First-principles data

[DFT (r2SCAN)] ZrFe4P2 (space group P42/mnm), (100)-oriented surface, P-terminated, with Fe beneath: local moment on the iron atoms nearest the surface = 3.01 μB
[DFT (r2SCAN)] Mn5Si2 (space group P41212), (100)-oriented surface, Mn-terminated, with Si beneath: local moment on the manganese atoms nearest the surface = 3.72 μB
[DFT (r2SCAN)] Mn3Ir (space group P63/mmc), (0001)-oriented surface, Mn3Ir-terminated, with Mn3Ir beneath: local moment on the manganese atoms nearest the surface = 3.99 μB
[r2SCAN+rVV10] CrH16C8O2Br2 (space group P-1), (011)-oriented surface, H-terminated, with 2 H, C, HC (out of H2C), HC, a half layer of H, C, H, O, H (out of H2C) and Br beneath: local moment on the chromium atoms nearest the surface = 3.12 μB
[DFT (r2SCAN)] V2PdPt3 (space group Pmm2), (110)-oriented surface, V2PdPt3-terminated, with V2PdPt3 beneath: local moment on the vanadium atoms nearest the surface = 1.79 μB
[DFT (r2SCAN)] U2Pt2In (space group P4/mbm), (201)-oriented surface, Pt-terminated, with U beneath: local moment on the uranium atoms nearest the surface = 2.45 μB
[DFT (r2SCAN)] Fe3Ir (space group Fm-3m), (110)-oriented surface, Fe3Ir-terminated, with Fe3Ir beneath: local moment on the iron atoms nearest the surface = 3.16 μB, local moment on the iridium atoms nearest the surface = 0.87 μB
[DFT (r2SCAN)] Ru2MnGe (space group Fm-3m), (111)-oriented surface, terminated by a half layer of Ge, with Ru beneath: local moment on the manganese atoms nearest the surface = 3.44 μB
[DFT (r2SCAN)] Co4Ni (space group I4/m), (110)-oriented surface, terminated by a half layer of Ni, with Co beneath: local moment on the nickel atoms nearest the surface = 0.86 μB, local moment on the cobalt atoms nearest the surface = 2.07 μB
[DFT (r2SCAN)] Sr2SnMoO6 (space group P21/c), (010)-oriented surface, terminated by a half layer of O, with a half layer of O and Sr2SnMoO2 beneath: local moment on the molybdenum atoms nearest the surface = 0.00 μB
[r2SCAN+U] BiMnGeO5 (space group C2/c), (100)-oriented surface, O-terminated, with O and BiMnGeO beneath: local moment on the manganese atoms nearest the surface = 3.34 μB
[DFT (r2SCAN)] Gd2W4O15 (space group P21/c), (001)-oriented surface, O-terminated, with Gd and O beneath: local moment on the gadolinium atoms nearest the surface = 6.76 μB
[r2SCAN+U] hexagonal delafossite silver iron oxide, (11-20)-oriented surface, terminated by a half layer of AgFeO2, with AgFeO2 beneath: local moment on the iron atoms nearest the surface = 3.72 μB
[r2SCAN+U] ilmenite-type NiMnO3, (10-14)-oriented surface, O-terminated, with 2 O beneath: local moment on the manganese atoms nearest the surface = 2.56 μB, local moment on the nickel atoms nearest the surface = 1.62 μB
[r2SCAN+U] nickel(II) molybdate (space group Cmcm), (010)-oriented surface, terminated by 2 O, with Mo beneath: local moment on the nickel atoms nearest the surface = 1.68 μB
[DFT (r2SCAN)] Mn2RuSi (space group F-43m), (110)-oriented surface, Mn2RuSi-terminated, with Mn2RuSi beneath: local moment on the manganese atoms nearest the surface = 3.78 μB
[r2SCAN+U] Nd2Co(SO4)2(TeO3)2 (space group P-1), (010) surface, ending in O over O and O (remark: 4f moments left out): local moment on the cobalt atoms nearest the surface = 2.62 μB
[DFT (r2SCAN)] Y2FeAl4Ge2 (space group I4/mmm), (001)-oriented surface, Y-terminated, with Ge beneath: local moment on the iron atoms nearest the surface = 0.74 μB
[DFT (r2SCAN)] AgPdF6 (space group P-1), (01-1)-oriented surface, F-terminated, with F and F beneath: local moment on the silver atoms nearest the surface = 0.46 μB
[DFT (r2SCAN)] VAu2 (space group Immm), (011)-oriented surface, terminated by a half layer of V, with Au beneath: local moment on the vanadium atoms nearest the surface = 2.41 μB
[r2SCAN+rVV10] orthorhombic copper metagermanate, (001)-oriented surface, O-terminated, with Ge and 2 O beneath: local moment on the copper atoms nearest the surface = 0.68 μB
[r2SCAN+rVV10] BaMn2Bi2 (space group I4/mmm), (101) surface, ending in Bi over Mn: local moment on the manganese atoms nearest the surface = 4.28 μB
[DFT (r2SCAN)] Nb3Cr3N (space group Fd-3m), (100)-oriented surface, terminated by a half layer of Cr2N2, with 2 Cr beneath: local moment on the chromium atoms nearest the surface = 3.46 μB
[DFT (r2SCAN)] Ba3MnN3 (space group P63/m), (0001)-oriented surface, Ba3MnN3-terminated, with Ba3MnN3 beneath: local moment on the manganese atoms nearest the surface = 0.22 μB